Calculated properties

AlGaInSSe2 (space group Cm, No. 8) by HSE06@PBE => calculated E_gap 1.90 eV
B4P3N, sheet by LDA => calculated E_gap 1.45 eV